Calculated properties

cubic Hf₃N₄ (#220), Br substituting for N (BrN), 1 in every 16 substituted / r²SCAN / lattice parameter a 7.002 Å / mean distance between the dopant and its 9 nearest neighbours 2.832 Å / volumetric strain based on volume per atom 13.71 %
Ge₂As₂Te₅ (#164), Be substituting for As (BeAs), 1 in every 8 substituted / r2SCAN+rVV10 / lattice parameter a 4.078 Å / length of lattice vector c 16.97 Å / mean distance between the dopant and its 6 nearest neighbours 3.030 Å / volumetric strain based on volume per atom -1.169 %
H2ZnSO5 (C2/c) / r²SCAN / lattice parameter a 6.821 Å / length of lattice vector b 7.709 Å / length of lattice vector c 7.496 Å
W₃MoS₇Te (#156), Bi substituting for Te (BiTe), 1 in every 4 substituted / r2SCAN+D3(BJ) / lattice parameter a 3.201 Å / length of lattice vector c 25.36 Å / mean distance between the dopant and its 3 nearest neighbours 2.898 Å / volumetric strain based on volume per atom -0.036 %
Ti3Se2 (I4/mmm) / r2SCAN+D3(BJ) / lattice parameter a 3.349 Å / length of lattice vector c 16.27 Å
La₂Pd₄CuGa₃ (#115) / r²SCAN / lattice parameter a 4.350 Å / length of lattice vector c 10.20 Å
In₂Ga₃PSb₄ (#160) / r²SCAN / lattice parameter a 4.366 Å / length of lattice vector c 53.74 Å / ρ 5.372 g cm⁻³ / mean NN distance 2.624 Å / shortest interatomic distance 2.366 Å
AlPS₄ (#12) / HSE06+D3 / lattice parameter a 10.82 Å / length of lattice vector b 7.311 Å / length of lattice vector c 6.330 Å / ρ 2.471 g cm⁻³ / mean NN distance 2.088 Å / β (conventional cell) 91.19 deg
HgPo (#152), Cu substituting for Hg (CuHg), 1 in every 12 substituted / r²SCAN / lattice parameter a 4.687 Å / length of lattice vector c 10.44 Å / mean distance between the dopant and its 4 nearest neighbours 2.715 Å / volumetric strain based on volume per atom -3.903 %
In₇GaSe₆S₂ (#1) / r2SCAN+D3(BJ) / lattice parameter a 3.949 Å / length of lattice vector b 6.848 Å / length of lattice vector c 17.09 Å
BaLaTe₂ (#160), Ca substituting for Ba (CaBa), 1 in every 7 substituted / GGA-PBEsol / lattice parameter a 4.516 Å / length of lattice vector c 24.51 Å / mean distance between the dopant and its 6 nearest neighbours 3.301 Å / volumetric strain based on volume per atom -1.582 %
SrRh₂ (#194), Ag substituting for Rh (AgRh) (site 1 of 2), 12.5% Ag substitution / r²SCAN / lattice parameter a 5.455 Å / length of lattice vector c 9.070 Å / mean distance between the dopant and its 6 nearest neighbours 2.847 Å / volumetric strain based on volume per atom 2.801 %
TiVRhGa (#216), Ag substituting for Rh (Ag_Rh), 1 in every 8 substituted / r²SCAN / lattice parameter a 6.161 Å / mean distance between the dopant and its 8 nearest neighbours 2.697 Å / volumetric strain based on volume per atom 1.441 %
VW2CN2 (P-6m2) / r²SCAN / lattice parameter a 2.856 Å / length of lattice vector c 8.278 Å / ρ 13.03 g cm⁻³ / mean NN distance 2.141 Å / shortest interatomic distance 2.117 Å
MgScGa (#194) / r²SCAN / lattice parameter a 4.755 Å / length of lattice vector c 5.877 Å
Mo₃RuN₄ (#187), Nb substituting for Mo (NbMo) (site 1 of 4), 5.56% Nb substitution / r²SCAN / lattice parameter a 2.864 Å / length of lattice vector c 22.55 Å / mean distance between the dopant and its 6 nearest neighbours 2.155 Å / volumetric strain based on volume per atom 0.583 %
BaSrNiMoO₆ (#216), Al substituting for Ni (AlNi), 1 in every 4 substituted / GGA-PBEsol / lattice parameter a 7.884 Å / mean distance between the dopant and its 6 nearest neighbours 1.952 Å / volumetric strain based on volume per atom -0.603 %
Pd₃Cu (#221) / r²SCAN / lattice parameter a 3.837 Å / ρ 11.25 g cm⁻³ / mean NN distance 2.713 Å / shortest interatomic distance 2.713 Å
Hg₄S₂SeTe (#121), Bi substituting for Te (BiTe), 1 in every 4 substituted / r²SCAN / lattice parameter a 6.121 Å / length of lattice vector c 12.55 Å / mean distance between the dopant and its 4 nearest neighbours 2.817 Å / volumetric strain based on volume per atom 0.439 %
ZrAgIn₂ (#123), Ta substituting for Zr (TaZr), 1 in every 8 substituted / r²SCAN / lattice parameter a 4.423 Å / length of lattice vector c 4.210 Å / mean distance between the dopant and its 12 nearest neighbours 3.045 Å / volumetric strain based on volume per atom -0.994 %
ScNi₆Si₆ (#191), Pt substituting for Ni (PtNi), 5.56% Pt substitution / r²SCAN (remark: doubtful: the cells may differ in a second way, such as a distortion that only some of them made, so their differences needn't come from the stated change) / lattice parameter a 4.923 Å / length of lattice vector c 7.563 Å / mean distance between the dopant and its 10 nearest neighbours 2.548 Å / volumetric strain based on volume per atom 1.686 %
Mg₂Zn₆S₇Se (#8), Cu substituting for Zn (CuZn) (site 1 of 6), 1 in every 12 substituted / r²SCAN / lattice parameter a 26.33 Å / length of lattice vector b 3.857 Å / length of lattice vector c 6.704 Å / mean distance between the dopant and its 4 nearest neighbours 2.341 Å / volumetric strain based on volume per atom -0.714 %
Au₄AgSn (#12) / r²SCAN / lattice parameter a 5.080 Å / length of lattice vector b 8.910 Å / length of lattice vector c 5.070 Å / ρ 15.27 g cm⁻³ / mean NN distance 2.931 Å / β (conventional cell) 105.9 deg
BaMg2AuSi (I4mm), Zn substituting for Au, 1 in 5 / r²SCAN / lattice parameter a 4.584 Å / length of lattice vector c 11.69 Å / mean distance between the dopant and its 5 nearest neighbours 2.828 Å / volumetric strain based on volume per atom 0.294 %
ZrIn₂, (001) thin film, roughly 14 angstroms thick / GGA-PBEsol / lattice parameter a 4.365 Å / length of lattice vector b 4.365 Å / mean NN distance 3.012 Å / thickness d from the bottommost to the topmost atom 11.79 Å
δ-GaSe, Cd substituting for Ga (CdGa) (site 2 of 4), 4.17% Cd substitution / r2SCAN+D3(BJ) / lattice parameter a 3.780 Å / length of lattice vector c 31.78 Å / mean distance between the dopant and its 4 nearest neighbours 2.591 Å / volumetric strain based on volume per atom 0.049 %
Cd₃Zn₃S₂Se₄ (#156) / HSE / lattice parameter a 4.113 Å / length of lattice vector c 20.38 Å
Ga₆P₄AsSb (#6) / r²SCAN / lattice parameter a 6.859 Å / length of lattice vector b 3.959 Å / length of lattice vector c 9.714 Å
Mo2RuSe4 (P-1), Re substituting for Mo (site 1 of 2), 1 in 8 / r²SCAN / lattice parameter a 6.690 Å / length of lattice vector b 6.699 Å / length of lattice vector c 6.800 Å / mean distance between the dopant and its 9 nearest neighbours 2.592 Å / volumetric strain based on volume per atom -0.672 %
ilmenite-type ZnGeO₃ (#148), Nb substituting for Ge (NbGe), 7.14% Nb substitution / r²SCAN / lattice parameter a 4.997 Å / length of lattice vector c 13.85 Å / mean distance between the dopant and its 6 nearest neighbours 2.038 Å / volumetric strain based on volume per atom 1.204 %
InGa3PAs3 (Pmm2), Pb substituting for Ga (next to 3 As and 1 P), 1 in 12 / r²SCAN / lattice parameter a 4.085 Å / length of lattice vector b 8.180 Å / length of lattice vector c 5.783 Å / mean distance between the dopant and its 4 nearest neighbours 2.742 Å / volumetric strain based on volume per atom 3.027 %
Cs3ReO4 (Imm2), Cr substituting for Re, 1 in 4 / HSE / lattice parameter a 6.566 Å / length of lattice vector b 9.452 Å / length of lattice vector c 6.529 Å / mean distance between the dopant and its 4 nearest neighbours 1.695 Å / volumetric strain based on volume per atom -0.677 %